Calculated properties

InGaZnO4 [P2/m, #10], W atom occupying an In lattice site (WIn), ordered cation arrangement, at the In site with 6 O nearest neighbours, mean distance 2.19 Å, net magnetization 1 μB in charge state +2 and 2 μB in charge state +1 by HISS → configuration-coordinate difference ΔQ between the q = +2 and q = +1 equilibrium geometries 1.94 amu^½ Å, maximum displacement of any atom between the q = +2 and q = +1 geometries 0.13 Å